C54 TiSi2 with Si substituted on Ti sites at the (011) twin boundary (most stable site, one antisite atom per 1.13 nm², with a the shortest axis and c the longest) was studied in r²SCAN, where its shortest Si-Si bond length at the antisite atom equals 2.44 angstrom, its distance from the Si antisite atom to the nearest Ti atom equals 2.74 angstrom, its Bader charge of the Si antisite equals -0.10 e and its Voronoi-partitioned volume per atom for the Si antisite atom equals 16.0 Å3. Si substituting for Co at the coincidence interface of B20 CoSi(001) with TiN(001) (most stable site, one antisite atom per 0.77 nm², matched at 4:9 surface cells, rotated by 0°, TiN strained by -2.4% and -2.4%) was studied in r²SCAN (remark: an idealized interface, with no sites tried inside the TiN; the host has moments that may be an artifact; the interface was relaxed in a higher electronic state), where its shortest Si-Si bond length at the antisite atom equals 2.36 angstrom, its distance from the Si antisite atom to the nearest Co atom equals 2.41 angstrom, its distance from the Si antisite atom to the nearest Ti atom equals 2.69 angstrom, its distance from the Si antisite atom to the nearest N atom equals 2.91 angstrom, its Bader charge of the Si antisite equals -0.18 e and its Voronoi-partitioned volume per atom for the Si antisite atom equals 12.9 Å3. Si substituting for Co at the coincidence interface of Si-terminated CoSi2(111) with β-Si3N4(0001) (most stable site, one antisite atom per 0.49 nm², matched at 4:1 surface cells, rotated by 0°, Si3N4 strained by -1.2% and -1.2%) was studied in r²SCAN (remark: an idealized interface, with no sites tried inside the Si3N4), where its shortest Si-Si bond length at the antisite atom equals 2.44 angstrom, its distance from the Si antisite atom to the nearest N atom equals 3.34 angstrom, its Bader charge of the Si antisite equals -0.44 e and its Voronoi-partitioned volume per atom for the Si antisite atom equals 14.9 Å3. Si substituting for Mo at the coincidence interface of tetragonal MoSi2(110) with Ti(0001) (most stable site, one antisite atom per 0.71 nm², matched at 4:9 surface cells, rotated by 0.1°, Ti strained by 2.8% and 2.5%) was studied in r²SCAN (remark: an idealized interface, with no sites tried inside the Ti), where its shortest Si-Si bond length at the antisite atom equals 2.33 angstrom, its distance from the Si antisite atom to the nearest Ti atom equals 2.48 angstrom, its distance from the Si antisite atom to the nearest Mo atom equals 2.81 angstrom and its Voronoi-partitioned volume per atom for the Si antisite atom equals 14.5 Å3. Si on the Mo site at the (114)[1-10] symmetric tilt grain boundary in C11b MoSi2 (most stable site, one antisite atom per 0.81 nm²) was studied in r²SCAN, where its shortest Si-Si bond length at the antisite atom equals 2.36 angstrom, its distance from the Si antisite atom to the nearest Mo atom equals 2.68 angstrom, its Bader charge of the Si antisite equals -0.04 e and its Voronoi-partitioned volume per atom for the Si antisite atom equals 14.6 Å3.